| Compound | Case | Theory | Remark | Result |
|---|---|---|---|---|
| reaction of H3O⁺(aq) with the AlSb model cluster Al(OH)2(H2O)-SbH2 that hydrolyzes the Al–Sb bond | 3 additional explicit water molecules, 1 M etchant, hydrolysis | ωB97M-V/SMD//B3LYP-D4 | this method missed its lab check; includes the metal's uptake of water; the metal may hold too few waters | electronic energy of the reactant complex relative to the separated reactants -81.6 kJ/mol; electronic energy of the first transition state relative to the separated reactants (Al-Sb breaks) -50.2 kJ/mol; electronic energy of the intermediate relative to the separated reactants (with the bond broken and no new group other than water on the metal) -48.1 kJ/mol; electronic energy of the second transition state relative to the separated reactants (H transfer) -44.0 kJ/mol; electronic energy of the product complex relative to the separated reactants -136.9 kJ/mol |
| N on O's site in amorphous In-Ga oxide (In:Ga = 1:5) | at an O site originally bonded to Ga at 1.84 Å, Ga at 1.84 Å, Ga at 1.92 Å, Fermi level at the conduction band minimum, against ½N2 and ½O2 | r²SCAN | a learned potential made the glass; not checked against measurements, and a related check on crystals missed; one site in one model | formation energy (charge -1) 3.34 eV |
| scandium adatom on free-standing monolayer hexagonal BN | - | HSE | the electrons may not be bound; the conduction band edge is a weakly bound state; such values missed their lab check | transition level below conduction band (0/-1) 0.18 eV |
| yttrium-doped wurtzite GaN (8.33% of cation sites) | zero stress, one Ga44Y4N48 special quasirandom structure (SQS) | HSE | this method missed its lab check | theoretical band gap (counting any defect levels) 3.2 eV |
| gaseous ZrClBr3 | name: tribromochlorozirconium | ωB97M-V//ωB97X-D3(BJ) | - | Zr 4d share of the extra electron's orbital in the relaxed anion 71 %; Br 4p share of the extra electron's orbital in the relaxed anion 13 %; Zr 5s share of the extra electron's orbital in the relaxed anion 4 %; share of the extra electron's orbital in the relaxed anion that lies outside the free atoms' occupied shells 8 %; root-mean-square radius of the extra electron's orbital in the relaxed anion 1.7 Å |
| a-In–Ga–Zn–O with cation ratio In:Ga:Zn = 4:2:3 | O atom (neighbours Ga at 1.88 Å (which has 4 O), In at 2.19 Å (5 O), In at 2.33 Å (6 O), In at 2.41 Å (6 O); 2.99 Å from the defect) at an O vacancy (charge +1; the missing O was bonded to 1 In and 2 Ga; nearest metals Ga at 1.8 Å, In at 1.9 Å, Ga at 2.9 Å, In at 3.0 Å and Zn at 3.3 Å) | HSE06 on r²SCAN geometries | a learned potential made the glass; this form is never the stable one in HSE06 | net s spin on the atom (in its PAW sphere) 0.004 electrons; net p spin on the atom (in its PAW sphere) 0.059 electrons |
| single Ga atom on freestanding pristine monolayer InSe | as-landed position, N_sheet = 64 with PBC | r²SCAN+rVV10 | the spin state depends on the k-mesh | highest filled level relative to the vacuum (on the atom's side) -3.95 eV; lowest empty level relative to the vacuum (on the atom's side) -3.89 eV |
| Cu_4 cluster adsorbed on Mo(110) | unreacted adsorbed state | r²SCAN+rVV10 | this method missed its lab check | energy of the heaped or upright form less the flat-lying form 1.32 eV |